Calculated properties

Crystal; Symmetry; Theory; Remark; Energy of mixing from GeS and GeSe in the Amm2 structure [meV/atom]
Ge6Se5S; Imm2; LDA; doubtful: it includes the strain energy of another functional's geometry; 2.138